{"formula": "monoclinic ZrO₂", "case": "O self-interstitial (Oᵢ), total magnetic moment 0 μB for q = 0 and 1 μB for q = -1", "xc": "r2SCAN", "remark": "a lower electronic state was found; one charge is never the lowest (negative U); one vibration describes it poorly; from an extrapolated curve; such barriers missed their lab check, and real ones can be far lower", "classical barrier for electron capture at charge state 0 (configuration-coordinate diagram) [eV]": 0.14, "electron capture barrier from Marcus theory (initial charge state 0) [eV]": 0.03}